First-principles data

MgNi₅ (Cmmm, No. 65)
functional: SevenNet-0 (machine-learned potential)
lowest optical phonon frequency at Γ (imaginary shown as negative): 151.0 cm⁻¹

SiO2 (I41/amd), started as I41/amd
functional: r2SCAN meta-GGA
lowest optical phonon frequency at Γ (imaginary shown as negative): -30.91 cm⁻¹
⟨ε∞⟩: 1.819
long-wavelength refractive index n∞ averaged over polarisation directions: 1.349
birefringence n∥ − n⊥ relative to the optic axis: -0.002
observed: SiO2 (amorphous): electronic permittivity 2.13 (293 K, square of refractive index); SiO2 (quartz, P3121): refractive index 1.55 (visible range), size of the birefringence 0.009 (amethyst quartz)

CsKGe₂Bi₂ (P3m1, No. 156)
functional: PET-OMat-S (machine-learned potential)
lowest optical phonon frequency at Γ (imaginary shown as negative): 26.57 cm⁻¹

Rb2Sc2Bi2Se (I4/mmm)
functional: PET-OMat-S (machine-learned potential)
lowest optical phonon frequency at Γ (imaginary shown as negative): 44.32 cm⁻¹

CoWAs₂ (P6₃/mmc, No. 194)
functional: HSE06 hybrid DFT
lowest optical phonon frequency at Γ (imaginary shown as negative): 95.43 cm⁻¹

KAu₂AsO₄ (I222, No. 23)
functional: DFT (PBEsol)
lowest optical phonon frequency at Γ (imaginary shown as negative): 44.92 cm⁻¹

Hf₃Al (Pm3̄n, No. 223)
functional: SG4
lowest optical phonon frequency at Γ (imaginary shown as negative): 81.39 cm⁻¹

NiRhAl₂ (Fm3̄m, No. 225)
functional: PET-OMat-S (machine-learned potential)
lowest optical phonon frequency at Γ (imaginary shown as negative): 164.3 cm⁻¹

Fe₂Co₄AlIn (P4/nmm, No. 129)
functional: SevenNet-l3i5 (machine-learned potential)
lowest optical phonon frequency at Γ (imaginary shown as negative): 75.29 cm⁻¹

HfCrAl6 (P4/mmm)
functional: r2SCAN meta-GGA
remark: doubtful
lowest optical phonon frequency at Γ (imaginary shown as negative): 135.0 cm⁻¹

HfWZr2Si4 (Pmm2)
functional: DFT (PBEsol)
lowest optical phonon frequency at Γ (imaginary shown as negative): 33.97 cm⁻¹

Ni₂AgCu₂In (P3m1, No. 156)
functional: SevenNet-0 (machine-learned potential)
lowest optical phonon frequency at Γ (imaginary shown as negative): 70.54 cm⁻¹

P₁₃C₂ (R3̄m, No. 166)
functional: HSE06 hybrid DFT
lowest optical phonon frequency at Γ (imaginary shown as negative): -216.6 cm⁻¹

CuGa₂Te₄ (I4̄2m, No. 121), started as Fmm2
functional: DFT (PBEsol)
lowest optical phonon frequency at Γ (imaginary shown as negative): 57.67 cm⁻¹

C14H14N4O6 (P-1), at 3 GPa
functional: rVV10
lowest optical phonon frequency at Γ (imaginary shown as negative): 48.50 cm⁻¹

Fe₁₄CoPd (I4/mmm, No. 139)
functional: MACE-MPA-0 (machine-learned potential)
lowest optical phonon frequency at Γ (imaginary shown as negative): 141.0 cm⁻¹